DFT results

crystal & symmetry & system & functional & remark & result \\
\hline
CsTlTe & P3m1 & - & r2SCAN+SOC & - & calculated energy band gap 1.5 eV \\
Y8Sb3PTe4 & R-3m & neutral vacant yttrium site (next to 1 P, 2 Sb and 3 Te), 32-atom supercell, elemental reference states & r2SCAN+SOC & doubtful: it includes the strain energy of another functional's geometry & defect formation energy 2.0 eV \\
SnAg2Ba5 & Fmmm & - & DFT (r2SCAN) & - & unit cell dimension a 12.81 angstrom; length of lattice vector b 12.81 angstrom; cell length c 16.05 angstrom \\
Rb3OI & Pm-3m & tellurium atom occupying an iodine lattice site, site fraction 1/7 & DFT (PBEsol) & - & total magnetization of the cell 1 μ_B; max. atomic spin moment ms 0.160 μ_B \\
MnAgAl2 & P4/mmm & - & PET-OMat-S (machine-learned potential) & - & G_Hill 57.71 GPa; Young's modulus E in the Hill approximation 147.2 GPa; elastic tensor component C11 238.1 GPa; elastic tensor component C12 58.12 GPa; elastic tensor component C13 69.72 GPa; elastic tensor component C33 138.3 GPa \\
Ti2IrCo2PtAl2 & P-4m2 & neutral Co-on-Al antisite, 32-atom cell & DFT (PBEsol) & - & average outward relaxation of the first-neighbor shell around the defect 0.033 angstrom; maximum atomic displacement in the host lattice 0.118 angstrom \\
Mg2Pt6B & Fm-3m & neutral Mg-on-Pt antisite, 36-atom cell, from the pure elements & SCAN+rVV10 & doubtful: it includes the strain energy of another functional's geometry & defect formation energy -1.2 eV \\
periclase (magnesium monoxide) & - & silver atom occupying a magnesium lattice site, site fraction 1/16 & mTASK & - & total magnetization of the cell 1 μ_B; max. atomic spin moment ms 0.438 μ_B \\
GaAlBe2Si2N6 & P1 & - & DFT (r2SCAN) & - & mean atomic volume 9 Å3/atom \\
NiPt3Co2 & P-3 & - & DFT-LDA & - & near-Fermi-level density of states (DOS, window half-width ≈ 0.4 eV) 1.244 states/eV per atom; spin polarization near the Fermi level -46.72 %; max. atomic spin moment ms 1.794 μ_B \\
GeSc2Te4 (100) surface & I-4m2 & 8.7-Å-thick slab & hybrid DFT (HSE06) & - & calculated energy band gap 1.2 eV \\
ZnSr2NAs (100) surface & P21/m & 6.5-Å-thick slab & HSE12s & - & conduction band minimum below the vacuum level 1.7 eV \\
aurous iodide (AuI) & Fddd & bromine atom occupying an iodine lattice site, site fraction 1/16 & DFT-LDA & doubtful: it includes the strain energy of another functional's geometry & substitution energy -0.1 eV \\
Ti3Nb2CN4 & I4mm & neutral Nb vacancy (next to 4 C and 2 N), 50-atom cell, from the pure elements & hybrid DFT (HSE06) & doubtful: it includes the strain energy of another functional's geometry & defect formation energy 3.0 eV \\
ditantalum silicide (Ta2Si) & I4/mcm & cadmium atom occupying a tantalum lattice site, site fraction 1/16 & MS-PBEl & - & near-Fermi-level density of states (DOS, window half-width ≈ 0.4 eV) 0.550 states/eV per atom \\
FePt4Pd4 & I4/mmm & (110) surface, 11.6 Å film & DFT-LDA & doubtful: it includes the strain energy of another functional's geometry & γ_surf 2.1 J m⁻² \\
NiAuSb & F-43m & mercury atom occupying a gold lattice site, site fraction 1/8 & DFT (PBEsol) & - & near-Fermi-level density of states (DOS, window half-width ≈ 0.4 eV) 0.540 states/eV per atom \\
CoNi3Cu4 & R3m & - & EAM (force field) & - & G_Hill 69.50 GPa; Young's modulus E in the Hill approximation 179.1 GPa; elastic tensor component C11 261.5 GPa; elastic tensor component C12 96.30 GPa; elastic tensor component C13 71.39 GPa; elastic tensor component C33 270.0 GPa \\
In4Zn4PO9 & Cm & near configuration & DFT (PBEsol) & doubtful & energy of the pair relative to the two isolated defects -1.028 eV \\
Hg5CdSe6 & P31m & - & Stillinger-Weber (force field) & - & G_Hill 20.61 GPa; Young's modulus E in the Hill approximation 54.60 GPa; enthalpy of mixing ΔH_mix from the P63mc end members CdSe and HgSe 0.032 meV atom⁻¹; VRH Poisson's ratio 0.325; longitudinal wave velocity of the polycrystalline aggregate 3.184 km s⁻¹; polycrystalline transverse sound velocity 1.622 km s⁻¹ \\
CaAu2In & Fm-3m & Cd substituting for Au, 1 in 16 & DFT (PBEsol) & - & near-Fermi-level density of states (DOS, window half-width ≈ 0.4 eV) 0.369 states/eV per atom \\
Ti3Ga2N & P4132 & (001) surface, 10.2 Å film & r2SCAN+rVV10 & doubtful: it includes the strain energy of another functional's geometry & γ_surf 2.4 J m⁻² \\
Ag6InAl & P4/mmm & - & hybrid DFT (HSE06) & - & near-Fermi-level density of states (DOS, window half-width ≈ 0.4 eV) 0.270 states/eV per atom \\
Heusler GaRu2Mn (110) surface & - & 8.4-Å-thick slab & DFT (PBEsol) & not the ground state & γ_surf 2.6 J m⁻² \\